First-principles data

rutile tin dioxide (P42/mnm, No. 136), N_O–N_O, charge 0, spin 1, about C2h symmetry, nucleus: Sn with 6 O at 2.06 to 2.07 Å, 3.79 Å from the atom with the most spin, mean of 4 alike by r2SCAN on HSE06 geometries (remark: the isotropic part lacks core polarization) => isotropic ¹¹⁹Sn hyperfine coupling constant A_iso 8.80 MHz, anisotropic ¹¹⁹Sn hyperfine coupling constant b (A∥ = a + 2b) -0.59 MHz